{"formula": "Mg2Cd3S5", "sg": "No. 160", "case": "Ag atom occupying a Mg lattice site (Ag_Mg) (site 1 of 2), substitution level 1/8", "xc": "AM05", "remark": "doubtful: the moment doesn't fit the electron count, so bands are partly filled on this k-mesh", "calculated widest DOS gap near the Fermi level EF [eV]": 1.471, "calculated gap between the highest occupied and lowest unoccupied levels [eV]": 0.000}
{"formula": "Cs2In2As2O", "sg": "No. 12", "case": "(110) surface plane, 12.1-Å-thick slab", "xc": "HSE12", "electron affinity χ [eV]": 1.96}